First-principles data

- substitutional P on Ge site 6 (7 Ti, 1 Ge and 1 Si neighbors) in the amorphous Ti<sub>0.50</sub>(Si,Ge)0.50 contact film on Si<sub>0.5</sub>Ge<sub>0.5</sub> (sample 4): r²SCAN (VASP, relaxed, k points: 4) E<sub>seg</sub> (bulk → site) -1.31 eV, electron Schottky barrier shift Δφ<sub>Bn</sub> 0.06 eV, V<sub>doped</sub> − V<sub>undoped</sub> -0.0923 Å^3
- oxygen chemisorbed on a one-atom-thick rhodium overlayer on the (0001) face of osmium at +1.6 percent strain: HSE06 (VASP, free layers: 2, k points: 12, layers: 4) E<sub>ad</sub> of O at 1/4 ML coverage -1.68 eV, change in work function at a coverage of 1/4 monolayer 1.25 eV
- oxygen on Rh(111), after 30 L of O2 at 200 K: BEEF-vdW (VASP) differential O adsorption energy at the final coverage -1.22 eV, average adsorption energy E<sub>ads</sub> per oxygen adatom -1.71 eV
- oxygen on Co(0001), after 30 L of O2 at 200 K: BEEF-vdW (VASP, hop ceiling: 0.03) differential O adsorption energy at the final coverage -1.31 eV, average adsorption energy E<sub>ads</sub> per oxygen adatom -2.22 eV
- O<sub>2</sub> on Ru(0001) subjected to +2% strain in the presence of 1/4 ML of O adatoms: r²SCAN (our DFT code, free layers: 2, k points: 12, layers: 4) barrier to O<sub>2</sub> dissociation 0.00 eV, energy change on dissociative chemisorption of O<sub>2</sub> -4.60 eV, work function of the surface before the arrival of O<sub>2</sub> 5.14 eV
- AlCl insertion step at the H<sub>3</sub>Si–SiH<sub>2</sub>OH bond: MP2 (PySCF, basis: jun-cc-pV(Q+d)Z) net energy change from reactants to products -65.65 kJ mol⁻¹
- substitutional Sn on Si site 1 (3 Ge and 1 Si neighbors) in layer 5 of the a-Ti<sub>0.50</sub>(Si,Ge)0.50/Si<sub>0.5</sub>Ge<sub>0.5</sub> interface (sample 13): HSE06+SOC E<sub>seg</sub> (bulk → site) 0.09 eV, electron Schottky barrier shift Δφ<sub>Bn</sub> -0.022 eV
- amorphous Ti<sub>0.62</sub>Si<sub>0.38</sub> contact on Si (sample 2) with As in place of the Si atom at site 11 in the film (adjacent to 6 Ti and 2 Si): HSE06 (VASP, unrelaxed, k points: 2) E<sub>seg</sub> (bulk → site) -0.74 eV, electron Schottky barrier shift Δφ<sub>Bn</sub> -0.045 eV
- model 2 of the Σ5(310) boundary in copper doped with carbon at interstitial position 2: r²SCAN (VASP, on a learned potential's structure, cutoff ev: 450, mesh ang: 32) E<sub>seg</sub> per defect -0.18 eV, γ<sub>GB</sub> 1.16 J/m^2
- substitutional S on Si site 24, coordinated by 7 Ti and 2 Si, on the film side of the interface between Si and amorphous Ti<sub>0.50</sub>Si<sub>0.50</sub> (wide sample 6): HSE06+SOC E<sub>seg</sub> (bulk → site) -2.24 eV, electron Schottky barrier shift Δφ<sub>Bn</sub> -0.025 eV
- a Σ11(113) grain boundary in Cu with its tight atom taken out, in a 2-fold cell: HSE06 (our DFT code, on a learned potential's structure, coarse mesh) E<sub>seg</sub> per defect -0.111 eV, γ<sub>GB</sub> 1.086 J/m^2
- Σ11(113) iridium grain boundary containing an interstitial carbon impurity at site 1: r²SCAN (our DFT code, on a learned potential's structure, mesh ang: 28, transmission mesh ang: 130) specific resistance γ<sub>R</sub> 0.508 fΩ m²
- hydrogen diffusing via Si⁰-Si¹⁺-O at a thick interface between (001) silicon and SiO<sub>2</sub> (structure H, entry no. 29, 2.36 Å Si-Si bond, 145° Si-O-Si angle): hybrid DFT (HSE06) form. energy w.r.t. the atom in c-Si -0.06 eV, hop reaction energy (E<sub>FS</sub> − E<sub>IS</sub>) -0.130 eV, activation barrier E<sub>a</sub> for the diffusion jump 0.89 eV
- B for Ge in plane 4 (site 3, with 3 Ge and 1 Si as neighbours) at a contact of amorphous Ti0.50(Si,Ge)0.50 on Si0.5Ge0.5, sample 3: r²SCAN (VASP, unrelaxed, k points: 4) E<sub>seg</sub> (bulk → site) -0.15 eV, electron Schottky barrier shift Δφ<sub>Bn</sub> 0.539 eV
- Σ9(221) Co GB + F_Co (loose site): r²SCAN (our DFT code, mesh ang: 32, transmission mesh ang: 130) specific resistance γ<sub>R</sub> 1.038 fΩ m²
- B for Si in plane 1 (site 1, with 1 Ti and 4 Si as neighbours) at a contact of amorphous Ti0.50Si0.50 on Si, sample 23: r²SCAN (VASP, relaxed, k points: 4) E<sub>seg</sub> (bulk → site) -0.66 eV, electron Schottky barrier shift Δφ<sub>Bn</sub> 0.125 eV, V<sub>doped</sub> − V<sub>undoped</sub> -7.85 Å^3
- amorphous Ti<sub>0.50</sub>Si<sub>0.50</sub> contact on Si (sample 17) with P in place of the Si atom at site 7 in the film (adjacent to 7 Ti and 2 Si): a tunnelling model on HSE06+SOC log₁₀ of contact resistivity ρ<sub>c</sub> in Ω-cm² -8.77
- Mo Σ19(116) GB with S substituting for Mo at the open site: DFT (r2SCAN) E<sub>seg</sub> per defect -2.07 eV, γ<sub>GB</sub> 1.06 J/m^2, excess volume ΔV/A 1.00 Å, specific resistance γ<sub>R</sub> 0.931 fΩ m²
- Cu Σ5(310) GB + V_Cu (loose site) + S_Cu (tight site): DFT (r2SCAN) excess volume ΔV/A 1.48 Å, specific resistance γ<sub>R</sub> 1.126 fΩ m²
- a Σ3(112) grain boundary in W with P for its roomy atom: r²SCAN (our DFT code, on a learned potential's structure, mesh ang: 24) E<sub>seg</sub> per defect -0.96 eV
- Ga migration along the Si⁰–Si²⁺–O path at the Si(001)/SiO<sub>2</sub> interface (model B, entry 34, Si–Si bond length 2.34 Å, Si–O–Si bond angle 145°): r²SCAN (VASP, relaxed, mesh: 4) form. energy w.r.t. the atom in c-Si 2.48 eV
- Sb hopping along Si⁰-Si¹⁺-O at a Si(110)/SiO2 interface, model A (entry 60: Si-Si 2.45 Å, Si-O-Si 150°): hybrid DFT (HSE06) activation barrier E<sub>a</sub> for the diffusion jump 1.15 eV
- a (21-30) grain boundary in Ru with O in hole 1: r²SCAN (VASP, on a learned potential's structure, cutoff ev: 450, mesh ang: 32, semicore: True) E<sub>seg</sub> per defect -2.27 eV
- Σ5(210) grain boundary in Cu (second structure) with C at interstitial site 2 and O substituted at the loose site: r²SCAN (our DFT code, on a learned potential's structure, coarse mesh) E<sub>seg</sub> per defect -0.87 eV, γ<sub>GB</sub> 0.11 J/m^2
- oxygen on W(110), after 10 L of O2 at 300 K: kinetic Monte Carlo on BEEF-vdW (VASP) oxygen surface coverage 0.81 ML
- Σ13(320) GB of Mo (one V_Mo each at the loosely and tightly packed sites): r²SCAN (our DFT code, on a learned potential's structure, grain ang: 14, mesh ang: 32, relaxed ang: 10) E<sub>seg</sub> per defect -1.84 eV, γ<sub>GB</sub> 3.045 J/m^2
- Σ13(510) grain boundary in molybdenum modeled in a 2-fold cell containing sulfur at interstitial position 1 and oxygen at interstitial position 2: DFT (r2SCAN) E<sub>seg</sub> per defect -2.83 eV, γ<sub>GB</sub> 0.17 J/m^2, excess volume ΔV/A 0.560 Å, specific resistance γ<sub>R</sub> 0.948 fΩ m²
- Σ11(113) GB in Ir with substitutional P at the compressed site: r²SCAN (our DFT code, on a learned potential's structure, mesh ang: 24, spin orbit: True) E<sub>seg</sub> per defect -1.34 eV
- sample 3 of the contact of amorphous Ni<sub>0.50</sub>Si<sub>0.50</sub> on silicon with Si replaced by B at plane 1, site 1 (4 Si neighbours): r²SCAN (our DFT code, unrelaxed, k points: 2) E<sub>seg</sub> (bulk → site) -0.08 eV, electron Schottky barrier shift Δφ<sub>Bn</sub> 0.198 eV
- sample 2 of the contact of amorphous Co<sub>0.50</sub>Si<sub>0.50</sub> on silicon with Si replaced by P at plane 4, site 3 (4 Si neighbours): DFT (r2SCAN) V<sub>doped</sub> − V<sub>undoped</sub> -0.678 Å^3, energy remaining after the dopant is removed 0.00021 eV, unsigned residual change in volume following dopant removal 0.22 Å^3
- Pb hop along Si(0)-Ge-O at a strain of +2.5% (Ge in place of Si(II), Si(001)/SiO<sub>2</sub> interface, model A, entry #4, r(Si-Si) = 2.37 Å, θ(Si-O-Si) = 126°): HSE06 (CP2K, on a learned potential's structure, mesh: 2) hop reaction energy (E<sub>FS</sub> − E<sub>IS</sub>) -1.13 eV
- O/Cu/Cu/Co(0001) at +3% strain: HSE06 (VASP) differential O adsorption energy from 1/2 to 1 ML 2.14 eV